Simulation summary

DFT-HSE06 predicts that a regular C-C bond with added 2 F near the interface of SiO2 on the polar faces of 4H-SiC (model 4) (Si-face (0001) 4H-SiC under study at interface 1 with SiO₂, defect depth 1.1 Å in the 4H-SiC) (remark: one site in one model; the passivant doesn't stay bonded at the defect; the defect moves or rebonds away from this site; this method missed its lab check) has an isotropic C1̄3 hyperfine coupling of the atom with the most spin at charge state +1 of 90.6 MHz.